crystal; space group; system; theory; result; experimental value
barium metasilicate; P2_12_12_1; -; HSE06+BSE; "reflectance at 589 nm 7.775 %; refractive index at 589 nm 1.773"; refractive index = 1.67
Cu1 Rh1 Zr4; Cmmm; -; PBEsol; "reflectance at 589 nm 65.34 %; refractive index at 589 nm 2.967; extinction coefficient at 589 nm 4.302; refractive index at 193 nm 1.137; extinction coefficient at 193 nm 2.254"; -
W2C; P-31m; -; AM05; "reflectance at 589 nm 52.82 %; refractive index at 589 nm 3.439; extinction coefficient at 589 nm 3.075; refractive index at 193 nm 2.166; extinction coefficient at 193 nm 2.340"; -
elemental phosphorus; Pm-3m; -; v2-sregTM; "reflectance at 589 nm 81.49 %; refractive index at 589 nm 1.239; extinction coefficient at 589 nm 4.666; refractive index at 193 nm 2.010; extinction coefficient at 193 nm 3.247"; P (isometric (colorless or yellow), I-43m): refractive index = 2.158 (at 486 nm)
Nb1 Ta1 Zr1; P3m1; -1.2% biaxial strain parallel to (0001); PBEsol; "reflectance at 589 nm 58.26 %; refractive index at 589 nm 2.249; extinction coefficient at 589 nm 3.316; refractive index at 193 nm 0.940; extinction coefficient at 193 nm 2.798"; -
BeZnPb2As4; I-42m; -; HLE17; "reflectance at 589 nm 42.12 %; refractive index at 589 nm 3.043; extinction coefficient at 589 nm 2.164; refractive index at 193 nm 1.109; extinction coefficient at 193 nm 2.189"; -
carborundum; P3m1; ε_[1-100] = -1%, uniaxial; HSE06+BSE; "reflectance at 589 nm 21.05 %; refractive index at 589 nm 2.696"; unstrained SiC (hexagonal, P63mc): refractive index = 2.63 (300 K)
CaZrPb2O6; F-43m; -; HSE06+BSE; "reflectance at 589 nm 16.90 %; refractive index at 589 nm 2.396"; -